Calculated properties

Within PBE0@PBE, a 2D slab of zirconium sulfide (ZrS2) (-1% biaxial strain in its plane) is found to have an electron affinity of 4.57 eV. Within PBEsol+U, a 2D slab of NiIBr (+4% biaxial strain in its plane) (remark: doubtful) is found to have an electron affinity of 4.54 eV.